DFT results

compound	space group	system	experimental value	theory	result
marcasite ruthenium diphosphide	-	-	-	HSE06, on the structure from r2SCAN, of the electrons alone, at long wavelengths	index of refraction calculated with HSE06 3.884; HSE06-calculated refractive-index anisotropy Δn 0.293
Fe4O5	Cmcm	-	-	r2SCAN+U	density ρ 5.55 g/cm^3; decomposition energy (negative if stable) 67 meV/atom
Na2H(OH)	Cm	-	-	PBEsol	density ρ 1.77 g/cm^3
BaPb2P2	R-3m	-	-	r2SCAN	cell volume per atom 30.8 Å3/atom
CaMgTi2O6	R3	-	-	PBE0	ΔHf -3.16 eV/atom
NiAs-type nickel polonide	-	-	-	r2SCAN	electrical resistivity at 300 K 12.8 μΩ-cm
Tl9Te7	I4/m	-	-	r2SCAN+rVV10	ΔHf -0.27 eV/atom
Dy3CuSnSe7	P63	-	density 7.1505 g/cm³ (hexagonal, calculated from lattice parameters)	r2SCAN	density ρ 6.97 g/cm^3; decomposition energy (negative if stable) 32 meV/atom
ordered Mg0.5Cd0.5S	Pna2_1	-	-	Pollmann-Büttner model on r2SCAN, with the ions' screening	binding energy of the direct exciton including lattice screening 0.0645 eV; direct-exciton radius r_exc including lattice polarization 15.2 Å
KMnSb	Cmcm	-	-	r2SCAN+rVV10	ΔHf -0.50 eV/atom
half-Heusler TiFeSb	-	-	-	r2SCAN	Fermi velocity (RMS average) 4.15 10⁵ m/s
Hg2Pb	P6_222	-	-	r2SCAN	ΔHf 0.04 eV/atom
ScTi2N3	Immm	-	-	r2SCAN	calculated VBM–CBM gap 0.00 eV
CsNbMoO6	Cc	-	-	r2SCAN	density ρ 4.85 g/cm^3; decomposition energy (negative if stable) -27 meV/atom; cohesive energy Ec 5.83 eV/atom
Na2Pd3Ge5	Ibam	-	-	a learned potential, quasi-harmonic to first order, on a structure that the potential relaxed and DFT didn't	direction-averaged linear CTE at room temperature (MLIP) 14.8 ppm/°C; average Grüneisen parameter at room temperature from a machine-learning potential 1.67; MLIP-predicted isochoric thermal pressure coefficient at room temperature 3.64 MPa/K; αa(300 K) from a machine-learned interatomic potential 13.7 ppm/°C; b-axis CTE at room temperature (ML potential) 3.1 ppm/°C; axial thermal expansivity (1/c)(dc/dT) at room temperature from an ML potential 27.7 ppm/°C
V2O5	C2	-	V2O5 (Pmmn): refractive index 2.42	r2SCAN, of the electrons alone, at long wavelengths	refractive index n 2.377; optical birefringence 0.451
alpha-arsenic selenide	-	-	optical gap 2.0 eV (monoclinic, single crystal, 10 K, direct-transition fit to absorption edge)	HSE06	calculated VBM–CBM gap 2.00 eV
BaIn2Se4	Pnma	-	-	r2SCAN+rVV10	density ρ 6.06 g/cm^3; decomposition energy (negative if stable) 41 meV/atom; cohesive energy Ec 3.83 eV/atom
ordered Ta0.5Nb0.5OCl2	C2	-	-	r2SCAN+rVV10 with independent particles and HSE06's gap	IPA optical dielectric constant 5.08; photovoltaic efficiency limit for an absorber thickness of 500 nm 9.8 %; linear absorption coefficient at a wavelength of 589 nm 1.22 per μm
CaPt2Si2	I4/mmm	-	-	r2SCAN	density ρ 9.27 g/cm^3; decomposition energy (negative if stable) 52 meV/atom; cohesive energy Ec 5.52 eV/atom; electronic density of states at the Fermi level N(EF) 0.47 per eV per atom
LiHfNSe	Pmmn	-	-	r2SCAN+rVV10	density ρ 6.96 g/cm^3; decomposition energy (negative if stable) 7 meV/atom
NaRhO2	P6_3/mmc	temperature: 300	-	PBEsol	largest principal value of the PBEsol BTE lattice thermal conductivity tensor at room temperature 41.40 W/mK; phonon thermal conductivity κph in the direction of poorest heat conduction at room temperature calculated with PBEsol 6.41 W/mK; lattice thermal conductivity anisotropy ratio (max/min) at room temperature in PBEsol 6.5; κl,avg (300 K, isotopically pure, BTE, PBEsol) 29.78 W/mK; average phonon linewidth-to-frequency ratio at room temperature from the Boltzmann transport equation with PBEsol 0.9 %; PBEsol BTE phonon MFP at 50% thermal conductivity accumulation at room temperature 43.8 nm
CuGaCl4	P-42c	-	-	optB86b-vdW	net magnetic moment μ 0.00 μB/atom
BaPt2Al2	I4/mmm	-	-	r2SCAN, for the best-conducting or the mean polarisation	lowest plasmon energy (best-conducting or mean polarization) 12.33 eV
BaSb2Te2S2	P2_1/m	-	-	r2SCAN	net magnetic moment μ 0.00 μB/atom
HgInGaTe4	I-4	-	-	r2SCAN	cell volume per atom 34.1 Å3/atom
tetragonal spinel zinc orthotitanate	-	-	Zn2TiO4 (spinel, Fd-3m): density 5.32 g/cm³ (X-ray density)	r2SCAN	density ρ 5.34 g/cm^3; decomposition energy (negative if stable) 12 meV/atom; cohesive energy Ec 5.07 eV/atom
ScFeB2	Pnma	-	-	r2SCAN	net magnetic moment μ 0.27 μB/atom
LiB5C	P2_12_12_1	-	-	r2SCAN+rVV10	ΔHf -0.10 eV/atom
CsSn2I4Cl	I4/mcm	-	-	HSE06	calculated minimum direct band gap 3.01 eV
ScNiGe	Pnma	-	-	r2SCAN+rVV10	highest nuclear quadrupole resonance frequency of ⁴⁵Sc 0.69 MHz
HTeO2F	P2_12_12_1	-	-	HSE06 with spin-orbit coupling	Eg^dir − Eg (HSE06+SOC) 0.21 eV; valley splitting at the valence band maximum (HSE06) 54 meV